Boltzmann transport in two models of scattering (r²SCAN's bands fitted to HSE06's, with spin-orbit coupling) run on orthorhombic In4STe2 in Pnnm, #58, temperature: 600, bands: hse06, doping: 19 finished: two-signed thermoelectric power at T = 600 K = -73 μV K⁻¹